Simulation summary

Crystal & System & Functional & Remark & Result \\
\hline
amorphous HfO2 with 6.7 OH per nm² & surface O atom (bonded to 2 H and Hf; donating 2 H bonds to O; 1.5 Å below the adsorbate-free surface's top heavy atom) beside adsorbed atomic S, coverage 0.84 per nm² & r2SCAN ΔSCF on r2SCAN+rVV10 geometries & its lab check passed, but had no case like this; one small patch, and a learned potential made the glass; a bond of the surface opens & binding energy E$_b$ of the oxygen 1s level with respect to the vacuum level of the surface without adsorbates (calibrated to one measured line) 538.05 eV; ΔE$_B$(O 1s) relative to the substrate line 3.70 eV; O 1s initial-state shift vs. the substrate line 2.06 eV; final-state (screening) contribution to the O 1s binding energy shift from the substrate line 1.64 eV \\
hydroxylated m-ZrO$_2$(-111) slab with 4.5 bridge-bonded OH per nm² of surface & surface O atom (bonded to H and Zr, and to Hf of the adsorbate; 0.4 Å above the adsorbate-free surface's top heavy atom) beside intact adsorbed HfCp(NMe2)3, coverage 0.75 per nm² & r2SCAN ΔSCF on r2SCAN+rVV10 geometries & its lab check passed, but had no case like this; partly dissociated, with a bond stretched by over 18%; at best metastable, as a reacted form is lower; a bond of the surface opens & binding energy E$_b$ of the oxygen 1s level with respect to the vacuum level of the surface without adsorbates (calibrated to one measured line) 536.00 eV; ΔE$_B$(O 1s) relative to the substrate line 1.34 eV; O 1s initial-state shift vs. the substrate line 0.59 eV; final-state (screening) contribution to the O 1s binding energy shift from the substrate line 0.75 eV \\
Ge(100)-(2×1), with one OH and one H on each dimer, and every OH on the same side of the row & surface O atom (bonded to Ge, and to Sn of the adsorbate; level with the adsorbate-free surface's top heavy atom) beside the adsorbed product of the step O-H* + Sn(NMe2)4 → O-Sn(NMe2)3* + HNMe2, coverage 0.78 per nm² & PBEsol ΔSCF on r2SCAN+rVV10 geometries & its lab check passed, but had no case like this; the product may have lower forms & binding energy E$_b$ of the oxygen 1s level with respect to the vacuum level of the surface without adsorbates (calibrated to one measured line) 534.98 eV \\
(101)-oriented α-cristobalite SiO$_2$ with a single-silanol surface concentration of 4.9 × 10¹⁴ cm⁻² & O atom (in C3H8O3V; bonded to C and V) of the adsorbed product of the step O-VO(OiPr)2* + H2O → O-VO(OH)(OiPr)* + iPrOH (earlier: VO(OiPr)3 binds at O-H and loses OiPr as iPrOH), coverage 0.61 per nm² & r2SCAN ΔSCF on r2SCAN+rVV10 geometries & its lab check passed, but had no case like this; the product may have lower forms & binding energy E$_b$ of the oxygen 1s level with respect to the vacuum level of the surface without adsorbates (calibrated to one measured line) 537.52 eV; ΔE$_B$(O 1s) relative to the substrate line -0.46 eV; O 1s initial-state shift vs. the substrate line 0.58 eV; final-state (screening) contribution to the O 1s binding energy shift from the substrate line -1.04 eV \\